{"compound": "amorphous GeSe2", "system": "one CH4 molecule, at one cell's lowest site, centred 3.27 Å from the nearest atom of the undisturbed glass, closest contact H to Se 2.88 Å, at rest", "method": "r2SCAN+rVV10", "remark": "a learned potential made the glass", "Bader charge of the molecule [e]": -0.05, "longest bond length in the molecule [Å]": 1.093, "largest displacement of an atom of the glass [Å]": 0.16, "strain energy of the glass [eV]": 0.04}